Calculated properties

GaZnAu2Hg (P3m1, #156) by BEEF-vdW -> volume per atom 21.8 Å³ per atom